r2SCAN meta-GGA predicts that a free-standing 2D crystal of ordered GeS0.5Se0.5 (-1% in-plane biaxial strain) (remark: doubtful: it relaxed to a cell whose proportions differ from the given one's by over 8%) has a softest optical mode frequency at q = 0 (negative if unstable) of 44.95 cm-1.